Calculated properties

At the DFT-PBEsol level, AgGaCl<sub>3</sub>Br [P1] shows a wavenumber of the lowest-lying optical phonon at the Brillouin zone centre (negative if imaginary) of 25.90 cm⁻¹, an average electronic part of the relative permittivity of 3.138 and a long-wavelength refractive index n<sub>∞</sub> averaged over polarisation directions of 1.772.